According to r²SCAN+rVV10, one triplet O2 molecule in SiOₓ (amorphous, x = 1.5, cell formula Si44O66) (at rest in the lowest-energy site of one cell, centered 2.82 Å from the nearest atom of the pristine glass, shortest O–O contact 2.83 Å) (remark: the glass is a bond-switching model; the search can miss sites where the gas takes an electron or reacts) has a sum of the net Bader charges of the molecule's atoms of -0.08 e, a molecular spin population as a fraction of that of the isolated molecule of 0.96, a guest molecule bond length of 1.231 Å, a largest atomic displacement u_max (glass atoms only) of 0.08 Å and a deformation energy of the glass of 0.01 eV.
At the HSE06-D3(BJ)//r²SCAN+rVV10 with a ωB97M-V cluster correction level, the etch step (*N)3Si(NH2) + HCl(g) → (*N)3SiCl + NH3(g) (HCl replacing NH2) on a-Si3N4 surface at coverages of 4.3 nm⁻² for NH2 and 4.3 nm⁻² for NH (Si center with Si-N distances of 1.72, 1.75, 1.77 and 1.77 Å before reaction, 1.72 Å bond cleaved, 1.16 nm² simulation cell) (remark: r2SCAN+rVV10 missed its lab check on barriers; a higher saddle may lie on the way; its edge-sharing tetrahedra may be unusually reactive; one patch of a glass that a learned potential made; one site of one small amorphous model; the saddle covers only a later part of the step; the surface is metastable, as it has a lower form) shows an E(TS) − E(adsorbed reactants) of 1.80 eV and an ETS (relative to separated reactants) of 0.52 eV.
According to r²SCAN+rVV10//rev-vdW-DF2, the reaction Ni(iPr-dad)2(g) + 1/2 CH3OH(g) + 12 O2(g) → Ni(s) + 12 CO2(g) + 4 HCN(g) + 1/2 CO(g) + 15 H2(g) (iPr-dad: 1,4-diisopropyl-1,4-diazabutadiene) (remark: this method missed its lab check, putting depositions too far uphill) has an electronic contribution to the reaction energy of -34.36 eV, a ΔG_rxn (200 °C, each gas at 1 bar) of -48.55 eV, a ΔG_rxn (300 °C, each gas at 1 bar) of -50.89 eV and a ΔG_rxn (400 °C, each gas at 1 bar) of -53.26 eV.
At the HSE level, the point defect P_Ge in alpha-quartz germanium dioxide (total magnetic moment 1 μB for q = 0 and 0 μB for q = -1) (remark: one charge is never the lowest (negative U); such energies were too low in their lab check) shows a vertical emission energy for recombination of a conduction band electron with the defect in charge state 0 of 0.08 eV, a vertical photoionisation energy for electron release from charge state -1 of 2.59 eV, a vertical PL energy, valence band hole captured by the defect at q = -1 of 2.99 eV and a vertical photoionization energy for hole emission from charge state 0 of 5.50 eV.
At the HSE06 + one-dimensional multiphonon theory level, vanadium (V, which isn't a vacancy) on Ti's site in rutile TiO2 (P42/mnm) (net spin 0 μB at charge +1 and 1 μB at charge 0) (remark: depends on the cell's size; the host also self-traps holes; other routes probably dominate; depends on where the coupling is taken; such values missed their lab check badly, and real capture can be far faster) shows a σp (direct multiphonon, 300 K, q = 0) of 4.7e-17 cm², a σp (direct multiphonon, 150 K, q = 0) of 4.7e-17 cm², a σp (direct multiphonon, 450 K, q = 0) of 5.4e-17 cm², a hole capture coefficient Cp at 300 K by direct multiphonon capture, initial charge state 0 of 3.4e-10 cm³/s and an activation energy of the hole capture cross section near 300 K for charge state 0 of 0.01 eV.
According to HSE06 ΔSCF, an O atom (bonded to 2 Si at 1.60 Å with an angle of 122°; 4.0 Å from the defect's centre; 2.6 Å into the amorphous SiO2 from the interface) at a Si dangling bond (backed by three Si, a centre of the Pb family) with N in place of the Si (charge 0; 1.2 Å into the Si0.75Ge0.25 from the interface) in a stack of Si0.75Ge0.25(110)/SiO2 heterostructure with the Si0.75Ge0.25 epitaxially strained to Si (remark: atoms' shifts narrowly missed their lab check; one small model of the interface) has a ΔEB(O 1s) relative to the same atom in the defect-free system of -0.12 eV.
At the PBE0-D4//rev-vdW-DF2 level, solid Os2(C5HF6N2)2(CO)6 (C5HF6N2 has SMILES FC(F)(F)c1cc(C(F)(F)F)[n-]n1) (molecular crystal in the P-421m structure, primitive cell of 2 formula units) (remark: the same calculation in rev-vdW-DF2 missed its lab check on differences between like compounds; melting and decomposition are ignored; this method overstates metal-organics' vapor pressures, on average over tenfold) shows a log10 of the vapor pressure in Pa at 75 °C of 1.2, a log10 of the vapor pressure in Pa at 125 °C of 3.3 and a log10 of the vapor pressure in Pa at 175 °C of 4.9.
At the GGA-PBEsol level, the band of the twist of SiH2 bonded to N and O (one mode per cell) at the reacting site before the step O-SiH2(NEt2)* + H2O → O-SiH2(OH)* + HNEt2 (earlier: SiH2(NEt2)2 binds at O-H and loses NEt2 as HNEt2) on amorphous InGaZnO4 with a surface OH density of 6.9 nm⁻² (1.2 nm² supercell) (remark: not checked against measurements; one small patch, and a learned potential made the glass) shows an out-of-plane IR intensity per cell of 5.6 km/mol.
At the r²SCAN+rVV10 level, one H2 molecule in Si-rich a-SiN:H with 13 at.% H (Si52N56H16 model) (saddle-point configuration at the limiting constriction of one cell, centered 1.35 Å from the nearest atom of the unperturbed glass matrix, minimum contact distance 1.55 Å (H to H)) (remark: the glass is a bond-switching model; what the saddle joins is unconfirmed; a lower path may be missing; the top is approximate, as no saddle converged) shows a sum of the net Bader charges of the molecule's atoms of -0.06 e, a guest molecule bond length of 0.736 Å, a largest atomic displacement u_max (glass atoms only) of 0.52 Å and a deformation energy of the glass of 0.57 eV.
According to RPBE//r²SCAN+rVV10, the reaction Pd(NMe3)* + NMe3(g) → Pd(NMe3)2* at a top Pd atom (originally bonded to 4 Cl) on α-phase PdCl2(110) (surface unit cell of 1.55 nm²) (remark: not checked against measurements; a state may be metastable) has a reaction energy of the ligand's uptake of 0.34 eV.
At the ωB97M-V//ωB97X-D3(BJ) level, the gas-phase reaction Ru(dmbd)(CO)2 + Si(CH3)(OSiH3)3 → Ru(Si(OSiH3)3)(dmbd)(CH3)(CO)2 (second reactant: a molecular model of a methyl; surface modeled: a low-k organosilicate; dmbd: 2,3-dimethylbutadiene) (remark: not checked against measurements; part of the path wasn't followed, so the barrier may be higher) shows an enthalpy of activation at 298 K (singlet pathway, from separated reactants) of 25.4 kJ/mol.
At the r²SCAN level, an O atom (bonded to 2 Ga and 1 Zn at 1.82 to 1.96 Å) in amorphous In-Ga-Zn oxide (In:Ga:Zn = 1:2:1) (defect-free, quenched sample 5) (remark: such values missed their lab check; a learned potential made the glass; the sign means little, as η is near 1) shows a ¹⁷O QCC (C_Q) of -4.25 MHz and an asymmetry parameter η of the electric field gradient tensor of 0.93.
According to rev-vdW-DF2, P substituting for Ti at the coincidence interface of C54 TiSi2(001) with two sheets of graphene (one solute atom per 0.59 nm², matched at 1:4 surface cells, rotated by 0.1°, graphene strained by -2.8% and -3.4%, with a the shortest axis and c the longest) (remark: the same calculation in r2SCAN missed its lab check; an idealized interface, with no sites tried inside the graphene; may depend strongly on the coverage; the fracture surfaces are metastable) has a change in Griffith work of interfacial separation per solute atom (Rice-Wang, negative if embrittling), solute on the TiSi2 fracture surface of -0.49 eV.
According to ωB97X-D3(BJ), gaseous V(N(CH3)2)4 has a dipole moment of 0.00 D.
At the rev-vdW-DF2 level, Co(acac)3 adsorbed on Co/Si-terminated CoSi2(110) (acac: acetylacetonate) shows a ΔZPE of adsorption of -0.07 eV, a net Bader charge of the adsorbate of -2.64 e, a ΔΦ (after minus before adsorption) at one adsorbate per 1.62 nm² of -1.36 eV and a highest harmonic wavenumber of the adsorbate of 3120 1/cm.
At the PBEsol on HSE06 geometries level, W on Si's site in zinc-blende SiGe (F-43m) (an ordered alloy, charge 0, spin 1, about Td symmetry) shows a total spin-up minus spin-down population of the Ge atoms of 0.21 electrons, a total spin-up minus spin-down population of the Si atoms of 0.27 electrons and a total spin-up minus spin-down population of the W atoms of 1.52 electrons.
According to HSE06 at r²SCAN's lattice, a nearest-neighbor Si_In–v_In pair in bixbyite indium oxide (Ia-3, No. 206) (charge -2, C1 symmetry, local vibrational mode: the highest of 4, mainly a stretch of O-Si) (remark: its lab check passed, but had no case like this) has a harmonic frequency of 927 1/cm.
At the DD-r²SCAN + one-dimensional multiphonon theory with HSE06 coupling level, a nearest-neighbor N_O–v_Ga pair in beta-gallium oxide (C2/m, No. 12) (Ga site with 4 O neighbours at a mean 1.84 Å and O site with 3 Ga neighbours at a mean 1.87 Å, magnetic moment 2 μ_B at q = 0 and 1 μ_B at q = -1) (remark: one charge is never the lowest (negative U); the host also self-traps holes; from an extrapolated curve; other routes probably dominate; such values missed their lab check badly, and real capture can be far faster) shows a σp (direct multiphonon, 300 K, q = -1) of 5e-22 cm².
According to r²SCAN, an O vacancy near the interface of SiO2 on the polar faces of Al0.25Ga0.75N (2.6 Å into the amorphous SiO2 from interface 1, the metal face, (0001), of Al0.25Ga0.75N against SiO2, at a site bonded to 2 Si, Fermi level at the VBM of Al0.25Ga0.75N, against O2 molecules) (remark: one site in one model; not checked against measurements) has a formation energy of the defect with charge q = +2 of 3.49 eV, a formation energy of the defect with charge q = +1 of 4.70 eV and a formation energy of the defect with charge q = 0 of 5.10 eV.
At the r²SCAN ΔSCF level, an O atom (neighbours Ga at 1.86 Å (which has 3 O), Zn at 1.96 Å (4 O), Zn at 2.02 Å (5 O), Zn at 2.03 Å (5 O); 2.9 Å from the defect) at an O vacancy (charge 0; the missing O was bonded to 1 In, 1 Ga and 2 Zn; nearest metals Ga at 1.4 Å, Zn at 1.6 Å, Zn at 1.7 Å, In at 2.7 Å and Zn at 3.3 Å) in amorphous In-Ga-Zn oxide (In:Ga:Zn = 5:1:6) (remark: not checked against measurements; a learned potential made the glass) shows an O 1s core-level binding energy shift relative to the O average in the defect-free film of 0.60 eV.
At the DLPNO-CCSD(T)/CBS//B3LYP-D4 plus ωB97M-V/SMD solvation level, the aqueous cleavage of the Si-O bond of Si(CH3)(OH)2-OSiH3 (a cluster model of a low-k organosilicate) by water (no further explicit waters, etchant at 1 mol/L, an alternative to the lowest path found, direct path with no adduct) (remark: this method missed its lab check) shows a maximum Gibbs energy rise from the reactants or any minimum to a later transition state at 25 °C of 159.3 kJ/mol.
At the r²SCAN with HSE06 band edges level, the point defect Ni_Zn in sphalerite (zinc sulfide) (remark: a further charge may be stable; this method missed its lab check) shows a most positive stable charge of 1 e and a lowest thermodynamically stable charge state of -1 e.
According to PBEsol on r²SCAN+rVV10 geometries, a (100)-oriented anatase TiO2/SiO2 superlattice (2+2 cation planes per period, unconstrained cell, P2/m, ideal anatase parent axes) (remark: this method missed its lab check) has a high-frequency dielectric constant along a of 4.26, a high-frequency dielectric constant along b of 5.05 and an optical dielectric constant along the c axis of 4.55.
At the rev-vdW-DF2 level, a bilayer of GaSe-type GaInS2 (S-Ga-In-S from the bottom) on SnSe2 in AbC CaaC stacking (sites lettered from the bottom, anions in capitals, strained to a common lattice) (remark: not checked against measurements) shows a potential step (top vacuum minus bottom vacuum) of -218.9 mV.